ordered Ge0.75Si0.25 (space group I-42d, #122), (110) facet, H-passivated thin film, t = 7.9 Å by DFT-r2SCAN -> ionisation energy 4.62 eV
KAsF6 (space group C2/m), (010) surface, 7.7 Å film by DFT-HSE06 -> ionisation energy 11.50 eV
magnesium lead sulfide (MgPbS2) (space group R-3m, #166), (11-20) facet, 9.7-Å-thick slab by DFT (LDA) -> ionisation energy 4.48 eV
ordered In0.2Al0.8As0.6Sb0.4 (space group C2, #5), (100) facet, 9.4-Å-thick slab by DFT-r2SCAN (remark: doubtful: this method may have relaxed the cell to another structure than the given one) -> ionisation energy 5.04 eV
KNaGdTaO5 (space group P4/nmm, #129), (100) facet, 5.6-Å-thick slab by DFT-HSE06 -> ionisation energy 5.95 eV
ScIn2N3 (space group Immm), (010) surface, 11.6 Å film by DFT-r2SCAN -> ionisation energy 4.23 eV
indium aluminum antimonide (InAl2Sb3) (space group Imm2, #44), (010) facet, 6.7-Å-thick slab by HSE03 -> ionisation energy 5.07 eV
RbSiH3 (space group P21/m), (001) surface, 13.2 Å film by DFT-HSE06 -> ionisation energy 4.74 eV
barium yttrium copper selenide (BaYCuSe3) (space group P21/m, #11), (010) facet, 6.1-Å-thick slab by DFT-HSE06 -> ionisation energy 4.90 eV
HgIn2PbCl4 (space group C2/m), (010) surface, 4.3 Å film by DFT-HSE06 -> ionisation energy 6.14 eV
BaAgSbSe3 (space group P21/m, #11), (010) facet, 12.7-Å-thick slab by optPBE-vdW -> ionisation energy 4.76 eV
SnHfSe3 (space group P21/m), sheet, 2 layers by DFT-r2SCAN -> ionisation energy 5.05 eV
rubidium gallium iodide (Rb4GaI5) (space group I4, #79), (100) facet, 16.9-Å-thick slab by WC -> ionisation energy 4.95 eV
ruthenium(III) iodide (space group P-31m, #162), isolated sheet, 1-layer by rVV10 -> ionisation energy 5.40 eV
InAlO3, (100) film, about 10 Å thick (on the ordered crystal's own axes), with Se for the outermost O by DFT-HSE06 -> ionisation energy 6.34 eV
Rb5H3Cl2 (space group C2/m, #12), (010) facet, 6.5-Å-thick slab by vdW-DF-cx (remark: doubtful: the cells may differ in a second way, such as a distortion that only some of them made, so their differences needn't come from the stated change) -> ionisation energy 2.99 eV
ordered In0.8Al0.2As0.4Sb0.6 (space group Imm2, #44), (100) facet, 4.4-Å-thick slab by EV93 -> ionisation energy 4.44 eV
rubidium manganese iodide (Rb2MnI6) (space group Fm-3m, #225), (111) facet, 12.8-Å-thick slab by DFT-HSE06 -> ionisation energy 6.04 eV
YScInN3 (space group P4/nmm), (100) surface, 6.6 Å film by DFT-PBEsol -> ionisation energy 3.90 eV
ordered In0.8Al0.2P (space group I-4m2, #119), (100) facet, 8.2-Å-thick slab by HSEsol -> ionisation energy 5.73 eV
molybdenum dichloride dioxide (space group Pmc21, #26), isolated sheet, 1-layer by LAK -> ionisation energy 8.55 eV
α-V2O5 (space group Pmmn), (100) surface, 3.5 Å film by DFT-PBEsol -> ionisation energy 7.66 eV
B4PAs2Sb (space group R3m, #160), (11-20) facet, 3.4-Å-thick slab by DFT (LDA) -> ionisation energy 5.57 eV
ZrPt2Se4Te2 (space group Cm), sheet, 1 layer by HLE17 (remark: doubtful) -> ionisation energy 6.24 eV